DFT results

Crystal, Symmetry, Case, Functional, Result
AgZrNO, #123, pressure: 5 GPa, r2SCAN-L, density of states within about 0.2 eV of the Fermi level 0.236 states/eV per atom; mean Fermi velocity 5.965 10⁵ m/s
PbSnTe2, Pmm2, -, DFT-HSE06, lattice constant a 4.543 Å; lattice constant b 6.434 Å; lattice constant c 13.75 Å; density 7.203 g/cm³; mean distance to the nearest neighbour 3.134 Å